| formula | case | method | remark | lg of the substrate-to-substrate uptake rate ratio, Cu(111) divided by SiO2, T = 150 °C | lg of the substrate-to-substrate uptake rate ratio, Cu(111) divided by SiO2, T = 250 °C | lg of the substrate-to-substrate uptake rate ratio, Cu(111) divided by SiO2, T = 350 °C |
|---|---|---|---|---|---|---|
| bare copper(111) versus amorphous SiO2, OH coverage 4.1 nm⁻² | initial uptake of pentakis(dimethylamido)tantalum with no inhibitor, precursor at 10 Pa | transition-state theory on optB88-vdW//r2SCAN+rVV10 (no better than guessing on published processes) | r2SCAN+rVV10 missed its lab check on sticking probabilities; first steps on ideal surfaces, not a film's selectivity; one patch of a glass that a learned potential made; the slab has a lower form; this approach missed its lab check on selectivity; uptake on Cu(111) may be too high | 0.0 | -0.1 | -0.5 |